{"compound": "InGaZnO4", "space_group": "P2/m", "system": "Tc on Ga's site, Ga and Zn ordered in rows, charge +3, spin 1/2, about Cs symmetry, nucleus: O with 1 Tc at 1.78 Å and 2 Zn at 2.12 Å, 1.78 Å from the atom with the most spin", "method": "r2SCAN on HSE06 geometries", "remark": "in a test radical the isotropic part was over 25% off the all-electron value", "¹⁷O hyperfine coupling (Axx + Ayy + Azz)/3 [MHz]": -16.8, "anisotropic ¹⁷O hyperfine coupling constant b (A∥ = a + 2b) [MHz]": -23.6}